DFT results

Crystal & Symmetry & System & Functional & Remark & Result \\
\hline
aluminum antimonate & P3$_{1}$21, no. 152 & in the AlAsO$_{4}$ lattice & DFT (r2SCAN) & without LO-TO splitting & highest Γ-point phonon frequency 944 cm⁻¹ \\
CdCu$_{2}$GeSSe$_{3}$ & Cm, no. 8 & 2 GPa & DFT-LDA & - & cell volume per atom 21.1 Å³/atom \\
Pb2Fe2OS2F2 & I4/mmm & at 6 GPa & HISS & - & magnetization M 0.89 μ_B/atom \\
HgMgTe$_{2}$ & I$\bar{4}$2d, no. 122 & - & hybrid DFT (HSE06) & without LO-TO splitting & highest Γ-point phonon frequency 254 cm⁻¹ \\